DFT results

NiAs-type titanium monosulphide, [0001] axis strained uniaxially by +1.6% by DFT-PBE → density of states within about 0.2 eV of the Fermi level 0.512 states/eV per atom
ZrTiO4 in Pmn21, -0.8% biaxial strain in the (010) plane by rigid-ion Morse (force field) → volume 19.1 Å³ per atom
cobalt monogermanide in P2₁3, cubic, cell parameters taken from CoSi by PET-OMat-S (machine-learned potential) (remark: without LO-TO splitting) → highest zone-center phonon 354 cm⁻¹
barium aluminum tantalate in P4/mmm, tetragonal by DFT-PBE → elastic constant C33 202.3 GPa, elastic constant C44 119.7 GPa, Poisson's ratio (Hill average) 0.225, longitudinal speed of sound in a polycrystal 6.357 km/s, transverse speed of sound in a polycrystal 3.788 km/s, elastic Debye temperature 527.1 K
LaHO₂ in P2₁/m, monoclinic by PBE+D3 → hole mass (harmonic mean over directions) 2.779 m_e
GeSi₅C₆ in P3m1, trigonal by GW (G₀W₀@PBE) → theoretical band gap 2.54 eV
Ga₂AlP₂As in Imm2, orthorhombic by PET-OMat-S (machine-learned potential) → volume 21.7 Å³ per atom
scandium orthoaluminate in R3m, rhombohedral, +2% strain along the [112̄0] axis, no transverse cell relaxation by DFT-PBEsol (remark: doubtful) → electron effective mass 1.52 electron masses